Calculations on (cyclopentadienyl)tris(dimethylamido)hafnium adsorbed on a full inhibitor layer of butyl(dimethylamino)dimethylsilane (bound by SiMe2(nBu)(NMe2) + H* → SiC6H15* + C2H7N; 2.1 per nm²), less one molecule per cell, on amorphous SiO2 with 4.1 OH/nm² (1.45 nm² cell) with transition-state theory on r2SCAN+rVV10 (remark: not checked against measurements; one patch of a glass that a learned potential made; the slab has a lower form; with estimated vibrations) yield an Arrhenius parameter Ea of molecular desorption at 250 °C of 0.93 eV, a log10 of the prefactor of molecular desorption in s⁻¹ at 250 °C of 19.1, a log10 k_des (k_des in s⁻¹) for desorption of the intact molecule at 150 °C of 8.0, a log10 k_des (k_des in s⁻¹) for desorption of the intact molecule at 250 °C of 10.1 and a log10 k_des (k_des in s⁻¹) for desorption of the intact molecule at 350 °C of 11.5.